PET-MAD-S 1.6 (machine-learned potential) gives F2 Ge1 N2 Sr2 (space group P3̄m1) an elastic constant C44 of 2.83 GPa and a Hill-averaged Poisson ratio of 0.415.